DFT results

WNb₃STe₇ (#6) by r2SCAN+rVV10 => cell volume per atom 25.7 Å^3/atom
KYZr₂O₆ (#38) by SevenNet-0 (machine-learned potential) (remark: without LO-TO splitting) => ω_max(Γ) 748 1/cm
tetragonal LaOF, uniaxially strained by -3.6% along [110], zero transverse strain by PBEsol => theoretical minimum direct band gap 4.599 eV
MnCoNi₂ (#47), -2.4% uniaxial deformation along [100] by PET-OMat-S (machine-learned potential) => elastic strain energy 3.493 meV atom⁻¹, stress along the uniaxial loading direction (positive for tension) -3.843 GPa